Computed values

formula  symmetry  method  result
LaCaON  P4/mmm, tetragonal  r2SCAN meta-GGA  nearest-neighbour Ca–N distance 2.52 angstrom; nearest-neighbour La–O distance 2.52 angstrom
Bi2AgRh2Mg5  P4/mbm, tetragonal  r2SCAN meta-GGA  average Mg Bader charge 1.51 e; average Rh Bader charge -2.24 e; average Ag Bader charge -1.87 e; average Bi Bader charge -0.60 e
Sc6CuSe3S2  C2/m, monoclinic  r2SCAN meta-GGA  abs(CQ) for S 0.290 MHz; highest S NQR frequency 0.161 MHz
FeSn2V3P6O24  P1, triclinic  HSE06 hybrid DFT  maximum absolute site-projected moment within Fe spheres 4.01 μ_B; maximum absolute site-projected moment within V spheres 1.50 μ_B; maximum absolute site-projected moment within O spheres 0.11 μ_B
La2Pt6AlGe  C2/m  r2SCAN meta-GGA  ρλ along the worst axis 37.9 ×10⁻¹⁶ Ω m²
Bi2La4PN2  C2/m, monoclinic  r2SCAN+rVV10  stiffness matrix element C11 63.3 GPa; stiffness matrix element C12 23.4 GPa; stiffness matrix element C13 15.8 GPa; stiffness matrix element C22 78.2 GPa; stiffness matrix element C23 46.1 GPa; stiffness matrix element C33 62.1 GPa
ZnMg2Y  F-43m, cubic  r2SCAN meta-GGA  Y 4d PDOS at EF (states/eV/Y atom) 0.88; Zn 3d PDOS at EF (states/eV/Zn atom) 0.011
Au2AgMg3YGd2  Amm2, orthorhombic  r2SCAN meta-GGA  formation enthalpy -0.6 eV per atom
Fe6CrV  Pm-3, cubic  r2SCAN meta-GGA  CIELAB lightness L* 82; CIE 1976 a* coordinate -1; colour coordinate b* 6; C* 6
Al5Ag3Sr2  Ibam, orthorhombic  r2SCAN meta-GGA  optical reflectivity R at 450 nm 46 %; optical reflectivity R at 550 nm 61 %; optical reflectivity R at 633 nm 63 %; optical reflectivity R at 650 nm 63 %
InEuGe2O7  C2, monoclinic  r2SCAN meta-GGA  saturation magnetisation μ_0M_s 0.47 T
MgSr2  P4/mmm, tetragonal  r2SCAN meta-GGA  formation enthalpy 0.0 eV per atom